MgRuP$_{2}$ (R3m); vdW-DF; formation energy: -0.17 eV/atom